HfTe (P4/nmm)
functional: optB86b-vdW
net magnetic moment: 0.00 μB per atom

ordered MgSe<sub>0.2</sub>S<sub>0.8</sub> (I4/mmm)
functional: r2SCAN+rVV10
net magnetic moment: 0.00 μB per atom

AlSe (R3m)
functional: r2SCAN+rVV10
net magnetic moment: 0.00 μB per atom

CaCd<sub>2</sub>Te<sub>3</sub> (Cc)
functional: r2SCAN+rVV10
net magnetic moment: 0.00 μB per atom

Zr<sub>2</sub>V<sub>3</sub>Fe (R-3m)
functional: r2SCAN
net magnetic moment: 0.18 μB per atom

HgGe(PO4)2 (C2/m)
functional: HSE06
net magnetic moment: 0.00 μB per atom

KBa4O5 (Immm)
functional: r2SCAN+rVV10
remark: the magnetic order is undecided
net magnetic moment: 0.10 μB per atom

Cu<sub>3</sub>Ga<sub>3</sub>SnSe<sub>8</sub> (P-4)
functional: r2SCAN
net magnetic moment: 0.00 μB per atom